Q: What does RPBE//r2SCAN+rVV10 give for the etch reaction AlF3(s) + iPrOH(g) → AlF2(OiPr)(g) + HF(g) of bulk solid phase of AlF3 (space group R-3c) (remark: only r2SCAN+rVV10 has a lab check's verdict)?
A: The energy change of the overall reaction per etched atom is 2.34 eV.

Q: What does ωB97M-V//r2SCAN+rVV10 give for the reaction Hf* + 4 F* + NH3(g) → Hf vacancy + HfF3(NH2)(g) + HF(g) at a top Hf atom (originally bonded to 6 F; already out on the surface, 6.3 Å from its lattice site) on fluorinated (-111) surface of monoclinic HfO2 with 18.3 F atoms per nm² (in a rebuilt form of the surface, 1.31 nm² cell) (remark: r2SCAN+rVV10 missed its lab check on which materials etch; the surface has many rebuilt forms, and lower ones may exist; the surface is metastable, as it has a lower form)?
A: The energy change of the overall reaction per etched atom is 3.73 eV.

Q: What does ωB97M-V//r2SCAN+rVV10 give for the reaction La* + 3 Cl* + 3 C2H6(g) → La vacancy + La(C2H5)3(g) + 3 HCl(g) at a top La atom (originally bonded to 8 Cl) on LaCl3(10-10) surface (1.96 nm² cell) (remark: r2SCAN+rVV10 missed its lab check on which materials etch)?
A: The energy change of the overall reaction per etched atom is 13.66 eV.

Q: What does ωB97M-V//r2SCAN+rVV10 give for the reaction Sc* + 3 F* + 3 H2O(g) → Sc vacancy + Sc(OH)3(g) + 3 HF(g) at a top Sc atom (originally bonded to 5 F) on 5-coordinated surface site of ScF3 (100) (1.62 nm² cell) (remark: r2SCAN+rVV10 missed its lab check on which materials etch; includes a rearrangement of the surface; the vacancy's form may be peculiar to r2SCAN+rVV10)?
A: The energy change of the overall reaction per etched atom is 7.24 eV.

Task: estimate the rev-vdW-DF2//r2SCAN+rVV10 result for the reaction Ga* + 3 F* + 3 SiH4(g) → Ga vacancy + GaH3(g) + 3 SiH3F(g) at a top Ga atom (originally bonded to 5 F) on GaF3(01-12) at its fivefold site (2.01 nm² cell) (remark: r2SCAN+rVV10 missed its lab check on which materials etch).
Answer: energy change of the overall reaction per etched atom 2.28 eV

Task: estimate the rev-vdW-DF2//r2SCAN+rVV10 result for the etch reaction HfF4(s) + 2 CH3CN(g) → HfF4(CH3CN)2(g) of bulk solid phase of HfF4 (space group C2/c) (remark: only r2SCAN+rVV10 has a lab check's verdict).
Answer: energy change of the overall reaction per etched atom 0.80 eV

Task: estimate the HSE06-D3(BJ)//r2SCAN+rVV10 result for the reaction Hf* + 4 F* + 3 Sn(acac)2(g) → Hf vacancy + HfF(acac)3(g) + 3 SnF(acac)(g) at a top Hf atom (originally bonded to 6 F) on amorphous HfOF2 (1.39 nm² cell) (remark: r2SCAN+rVV10 missed its lab check on which materials etch; one site of one small amorphous model).
Answer: energy change of the overall reaction per etched atom 1.62 eV

Task: estimate the HSE06-D3(BJ)//r2SCAN+rVV10 result for the etch reaction SrF2(s) + HBr(g) → SrFBr(g) + HF(g) of bulk solid phase of SrF2 (space group Fm-3m) (remark: only r2SCAN+rVV10 has a lab check's verdict).
Answer: energy change of the overall reaction per etched atom 4.05 eV

Q: What does ωB97M-V//r2SCAN+rVV10 give for the etch reaction SnF4(s) + 2 CH3SH(g) → SnF2(SCH3)2(g) + 2 HF(g) of bulk solid phase of SnF4 (space group I4/mmm) (remark: only r2SCAN+rVV10 has a lab check's verdict)?
A: The energy change of the overall reaction per etched atom is 1.41 eV.

Task: estimate the r2SCAN+rVV10 result for the reaction Sn* + 4 F* + 3 HI(g) → Sn vacancy + SnFI3(g) + 3 HF(g) at a top Sn atom (originally bonded to 5 O and 1 F) on fluorinated rutile SnO2(110), with 9.3 F per nm² (1.29 nm² cell) (remark: this method missed its lab check on which materials etch; sensitive to the slab's thickness).
Answer: energy change of the overall reaction per etched atom 3.99 eV

Task: estimate the ωB97M-V//r2SCAN+rVV10 result for the reaction Zn* + 2 F* + PMe3(g) → ZnF2(PMe3)(g) at the added Zn atom (originally bonded to 5 F) on ZnF2(110) slab with one more ZnF2 unit (1.65 nm² cell) (remark: not checked against measurements).
Answer: energy change of the overall reaction per etched atom 1.41 eV

Task: estimate the r2SCAN+rVV10 result for the reaction Ca* + 2 F* + HI(g) → Ca vacancy + CaFI(g) + HF(g) at a top Ca atom (originally bonded to 7 F) on CaF2(111) surface (1.52 nm² cell) (remark: this method missed its lab check on which materials etch).
Answer: energy change of the overall reaction per etched atom 6.17 eV

Q: What does rev-vdW-DF2//r2SCAN+rVV10 give for the reaction Fe* + CH3COOH(g) → Fe(CH3COO)(g) + 0.5 H2(g) at the added Fe atom (originally bonded to 4 Fe) on Fe(110) carrying one adatom (1.44 nm² cell) (remark: not checked against measurements)?
A: The energy change of the overall reaction per etched atom is 2.98 eV.